First-principles data

Ag2CdSiTeSe3 (P1, triclinic) by r2SCANh -> magnetic moment 0.00 μB per atom
Cu2ZnSnSeS3 (Cm, monoclinic) by r2SCAN meta-GGA -> magnetic moment 0.00 μB per atom
Pt2Mo-type MoNi2 (Immm) by r2SCAN+rVV10 -> magnetic moment 0.00 μB per atom
NdIr3B2 (P6/mmm, hexagonal) by DFT (PBEsol) (remark: 4f moments left out) -> magnetic moment 0.00 μB per atom
Cu3ZnW4O16 (P1, triclinic) by r2SCAN+U -> magnetic moment 0.00 μB per atom
La3ZnGaGe4 (Cm, monoclinic) by r2SCAN meta-GGA -> magnetic moment 0.00 μB per atom
MnAl2O4 (Imma) by r2SCAN meta-GGA -> magnetic moment 0.00 μB per atom
Au2GaBS4 (I-4, tetragonal) by r2SCAN+rVV10 -> magnetic moment 0.00 μB per atom